DFT results

Pbcn-phase HfO2 with Ca and Ta substituting 3.12% and 6.25% of the cations, respectively, zero pressure, one Hf29Ta2CaO64 SQS / r2SCAN+rVV10 / average Bader charge per Ta atom 3.05 e / average Bader charge per Hf atom 2.74 e / average Bader charge per Ca atom 1.59 e / average Bader charge per O atom -1.36 e